{"compound": "low-density amorphous InGaZnO4 (5.24 g/cm³)", "system": "Zn atom (bonded to 4 O; 3.82 Å from the defect) at interstitial H (charge +1; as a hydroxyl; nearest metals Zn at 2.6 Å, Zn at 2.6 Å, In at 2.8 Å, In at 2.9 Å and Ga at 3.2 Å)", "method": "HSE06 on r2SCAN geometries", "remark": "such values missed their lab check; a learned potential made the glass", "⁶⁷Zn C_Q [MHz]": -27.1}
{"compound": "In-Ga-Zn oxide (amorphous, 4:2:3 metal atomic ratio)", "system": "Zn atom (bonded to 4 O at 1.90 to 2.00 Å), defect-free, quenched sample 1", "method": "r2SCAN with semicore states", "remark": "such values missed their lab check; a learned potential made the glass", "⁶⁷Zn C_Q [MHz]": 25.9}
{"compound": "amorphous In-Ga-Zn oxide (In:Ga:Zn = 3:2:1)", "system": "Zn atom (bonded to 5 O; 3.82 Å from the defect) at an O vacancy (charge +2; the missing O was bonded to 3 In and 1 Ga; nearest metals In at 2.1 Å, In at 2.5 Å, In at 2.5 Å, Ga at 2.8 Å and Ga at 3.7 Å)", "method": "LAK on r2SCAN geometries", "remark": "such values missed their lab check; a learned potential made the glass", "⁶⁷Zn C_Q [MHz]": -19.6}
{"compound": "In-Ga-Zn oxide (amorphous, 1:1:4 metal atomic ratio)", "system": "Zn atom (bonded to 4 O; 2.85 Å from the defect) at an O vacancy holding one H (charge -1; as H on metal; the missing O was bonded to 1 In and 2 Zn; nearest metals Zn at 1.9 Å, Zn at 1.9 Å, In at 2.5 Å, Zn at 3.0 Å and Ga at 3.1 Å)", "method": "LAK on r2SCAN geometries", "remark": "such values missed their lab check; a learned potential made the glass; metals trap two of the electrons, and in HSE06 such forms are almost never as stable as charge +1; includes a lasting rearrangement of the glass", "⁶⁷Zn C_Q [MHz]": 18.1}
{"compound": "a-In-Zn-O (cation ratio In:Zn = 1:3)", "system": "Zn atom (bonded to 4 O; 3.04 Å from the defect) at an O vacancy (charge 0; the missing O was bonded to 1 In and 3 Zn; nearest metals Zn at 1.7 Å, In at 1.9 Å, Zn at 1.9 Å, Zn at 2.2 Å and Zn at 3.0 Å)", "method": "HSE06 on r2SCAN geometries", "remark": "such values missed their lab check; a learned potential made the glass; it may ionize in a larger cell; the sign means little, as η is near 1", "⁶⁷Zn C_Q [MHz]": -18.3}
{"compound": "amorphous In-Ga-Zn oxide (In:Ga:Zn = 2:1:2)", "system": "Zn atom (bonded to 4 O; to 5 O without the defect; 2.67 Å from the defect) at an O vacancy (charge +2; the missing O was bonded to 2 In and 1 Zn; nearest metals In at 2.1 Å, In at 2.4 Å, Zn at 2.7 Å, Ga at 3.1 Å and Zn at 3.4 Å)", "method": "LAK on r2SCAN geometries", "remark": "such values missed their lab check; a learned potential made the glass", "⁶⁷Zn C_Q [MHz]": 13.0}
{"compound": "In-Ga-Zn oxide (amorphous, 1:3:6 metal atomic ratio)", "system": "Zn atom (bonded to 4 O; 2.89 Å from the defect) at an O vacancy holding two H (charge 0; as two H on metals; the missing O was bonded to 1 In, 1 Ga and 1 Zn; nearest metals Ga at 2.2 Å, Zn at 2.2 Å, In at 2.3 Å, Zn at 3.3 Å and Zn at 3.5 Å)", "method": "DFT (r2SCAN)", "remark": "such values missed their lab check; a learned potential made the glass", "⁶⁷Zn C_Q [MHz]": -14.1, "electric field gradient asymmetry parameter": 0.40}
{"compound": "a-Ga-Zn-O (cation ratio Ga:Zn = 1:5)", "system": "Zn atom (bonded to 4 O; 3.03 Å from the defect) (the lower in coupling of 2 such) at an O vacancy holding two H (charge 0; as two H on metals; the missing O was bonded to 2 Ga and 1 Zn; nearest metals Ga at 1.7 Å, Zn at 1.9 Å, Ga at 2.9 Å, Zn at 3.4 Å and Zn at 3.6 Å)", "method": "DFT (r2SCAN)", "remark": "such values missed their lab check; a learned potential made the glass; includes a lasting rearrangement of the glass", "⁶⁷Zn C_Q [MHz]": -21.4, "electric field gradient asymmetry parameter": 0.72}
{"compound": "a-In-Zn-O (cation ratio In:Zn = 1:1)", "system": "Zn atom (bonded to 4 O at 1.92 to 2.03 Å) (the lower in coupling of 2 such), defect-free, quenched sample 3", "method": "HSE06 on r2SCAN geometries", "remark": "such values missed their lab check; a learned potential made the glass", "⁶⁷Zn C_Q [MHz]": -12.6}
{"compound": "In-Ga-Zn oxide (amorphous, 2:1:1 metal atomic ratio)", "system": "Zn atom (bonded to 4 O; 2.85 Å from the defect) at interstitial H (charge -1; as H on metal; nearest metals Zn at 1.6 Å, In at 2.0 Å, In at 2.4 Å, Zn at 2.8 Å and Ga at 3.7 Å)", "method": "LAK on r2SCAN geometries", "remark": "such values missed their lab check; a learned potential made the glass; usually not the lowest form at this charge; includes a lasting rearrangement of the glass", "⁶⁷Zn C_Q [MHz]": 20.6}
{"compound": "a-Ga-Zn-O (cation ratio Ga:Zn = 1:2)", "system": "Zn atom (with a share of the trapped electrons; neighbours O at 2.01, 2.04 and 2.08 Å; nearest metal Zn at 2.50 Å; 1.87 Å from the defect) at an O vacancy holding one H (charge -1; as H on metal; the missing O was bonded to 4 Zn; nearest metals Zn at 1.6 Å, Zn at 1.8 Å, Zn at 1.9 Å, Zn at 2.1 Å and Zn at 2.9 Å)", "method": "HSE06 on r2SCAN geometries", "remark": "such values missed their lab check; a learned potential made the glass; it may ionize in a larger cell; metals trap two of the electrons, and in HSE06 such forms are almost never as stable as charge +1", "⁶⁷Zn C_Q [MHz]": -17.7, "electric field gradient asymmetry parameter": 0.87}
{"compound": "In-Ga-Zn oxide (amorphous, 1:2:1 metal atomic ratio)", "system": "Zn atom (bonded to 5 O at 1.92 to 2.37 Å), defect-free, quenched sample 3", "method": "r2SCAN with semicore states", "remark": "such values missed their lab check; a learned potential made the glass", "⁶⁷Zn C_Q [MHz]": -19.5}
{"compound": "In-Ga-Zn oxide (amorphous, 3:1:2 metal atomic ratio)", "system": "Zn atom (bonded to 4 O; 2.56 Å from the defect) at interstitial H (charge -1; as H on metal; nearest metals Zn at 1.8 Å, In at 1.8 Å, Ga at 2.3 Å, Zn at 2.6 Å and In at 3.5 Å)", "method": "DFT (r2SCAN)", "remark": "such values missed their lab check; a learned potential made the glass; usually not the lowest form at this charge", "⁶⁷Zn C_Q [MHz]": 21.2, "electric field gradient asymmetry parameter": 0.55}
{"compound": "amorphous In-Zn oxide (In:Zn = 1:5)", "system": "Zn atom (bonded to 4 O; 3.45 Å from the defect) at interstitial H (charge +1; as a hydroxyl; nearest metals Zn at 2.5 Å, Zn at 2.5 Å, Zn at 2.5 Å, Zn at 2.6 Å and Zn at 2.7 Å)", "method": "DFT (r2SCAN)", "remark": "such values missed their lab check; a learned potential made the glass", "⁶⁷Zn C_Q [MHz]": -24.4, "electric field gradient asymmetry parameter": 0.68}
{"compound": "In-Ga-Zn oxide (amorphous, 1:3:2 metal atomic ratio)", "system": "Zn atom (bonded to 4 O at 1.91 to 2.06 Å), defect-free, quenched sample 4", "method": "HSE06 on r2SCAN geometries", "remark": "such values missed their lab check; a learned potential made the glass", "⁶⁷Zn C_Q [MHz]": 22.2}
{"compound": "a-Ga-Zn-O (cation ratio Ga:Zn = 5:1)", "system": "Zn atom (bonded to 5 O; 3.85 Å from the defect) at an O vacancy (charge +2; the missing O was bonded to 3 Ga; nearest metals Ga at 2.3 Å, Ga at 2.3 Å, Ga at 2.6 Å, Ga at 2.8 Å and Ga at 3.5 Å)", "method": "DFT (r2SCAN)", "remark": "such values missed their lab check; a learned potential made the glass", "⁶⁷Zn C_Q [MHz]": -14.2, "electric field gradient asymmetry parameter": 0.36}
{"compound": "amorphous In-Zn oxide (In:Zn = 2:1)", "system": "Zn atom (bonded to 4 O; 2.93 Å from the defect) at interstitial H (charge -1; as H on metal; nearest metals In at 1.8 Å, In at 1.9 Å, Zn at 2.9 Å, In at 3.0 Å and Zn at 3.4 Å)", "method": "DFT (r2SCAN)", "remark": "such values missed their lab check; a learned potential made the glass; usually not the lowest form at this charge", "⁶⁷Zn C_Q [MHz]": -16.9, "electric field gradient asymmetry parameter": 0.54}